DFT (PBEsol) predicts that monoclinic Mg₂Ge₂P₃N (space group C2, monoclinic) has a compression modulus of 81 GPa. DFT (PBEsol) gives LaYSe4 (space group C2/m) a compression modulus of 60 GPa. HISS gives cubic HfRhPdSn intermetallic (space group F-43m, cubic) a compression modulus of 187 GPa. rVV10 gives triclinic SnZr₂Se₃S₃ (space group P1, triclinic) a compression modulus of 33 GPa. DFT (PBEsol) predicts that monoclinic Ga₄Al₂AsP₅ (space group Cm, monoclinic) has a compression modulus of 83 GPa. PET-OMat-S (machine-learned potential) predicts that rhombohedral indium scandium aluminum nitride (In₂Sc₂AlN₅) (space group R3m, rhombohedral) has a compression modulus of 187 GPa. BEEF-vdW predicts that K2TeCl4 (space group I4/mmm) has a compression modulus of 12 GPa. MACE-MPA-0 (machine-learned potential) gives MnRhPtAl (space group F-43m) (remark: doubtful: the cell is unstable against strain in DFT) a compression modulus of 200 GPa.